{"compound": "surface-hydroxylated m-HfO2(-111) (2.3 OH_t and 2.3 OH_br per nm²)", "system": "surface Hf atom (bonded to 6 O, and to F of the adsorbate; 1.5 Å below the adsorbate-free surface's top heavy atom; one of 3 alike) beside the adsorbed product of the step O-H* + WF6 → O-WF5* + HF, coverage 0.76 per nm²", "method": "HSE06 ΔSCF on r2SCAN+rVV10 geometries", "remark": "its lab check passed, but had no case like this; the product may have lower forms; less sure for a transition metal in a compound", "XPS chemical shift of Hf 4f7/2 from the substrate component [eV]": 0.31}